DFT results

compound; symmetry; method; G-modulus [GPa]; Young's modulus of elasticity [GPa]
PrAgAs2; Pnma; DFT (r2SCAN); 45; 114
LuBiO3; R3c; r2SCAN+rVV10; 26; 72